First-principles data

fcc Ag(111)/cubic BeS(100) Schottky contact, fit 2 by r2SCAN+rVV10 with HSE06 band edges (remark: this method failed a lab check: a barrier's change between two metals on one substrate) → Schottky barrier height for electrons 2.25 eV, Schottky barrier height for holes 1.83 eV
Ni₂MoTa₃B₄ in Pmm2 by DFT (r2SCAN) → modulus of elasticity in shear 202 GPa, Young modulus 494 GPa